Calculated properties

At the r²SCAN+rVV10 level, a surface C atom (bonded to 3 H, and to Br of the adsorbate; 0.4 Å above the adsorbate-free surface's top heavy atom) beside reacted HBr (split into CH3Br (with CH3 from the slab, with no bond to the surface) and H (on O)) on OCH3-functionalized α-cristobalite SiO2(101) (4.9 groups/nm²) (adsorbed at an areal density of 0.61/nm²) (remark: other products may be lower) shows a bond length C-H of 1.08 Å and a bond length C-Br (to the adsorbate) of 1.96 Å.

At the r²SCAN+rVV10 level, a C atom (bonded to 3 H and C; one of 2 alike) of intact adsorbed Ru(EtCp)2 on bare monoclinic HfO2(001) (coverage 0.95 per nm²) (remark: the surface is metastable, as it has a lower form; partly dissociated, with a bond stretched by over 18%; a bond of the surface opens) shows a bond length C-H of 1.09 Å, a bond length C-C of 1.53 Å and a height above the adsorbate-free surface's top heavy atom of 3.1 Å.